CsGaS$_2$-mC16 in C2/c, no. 15 was studied in vdW-DF3-opt2, where its density ρ equals 3.69 g/cm^3 and its energy above the convex hull of competing phases equals -46 meV/atom. defect chalcopyrite zinc thiogallate in I$\bar{4}$, no. 82 was studied in r2SCAN+rVV10, where its density ρ equals 3.84 g/cm^3, its energy above the convex hull of competing phases equals -32 meV/atom and its cohesive energy per atom equals 3.74 eV atom⁻¹. Measurements on it find a density of 3.8 g/cm³ (defect chalcopyrite, structure uncertain).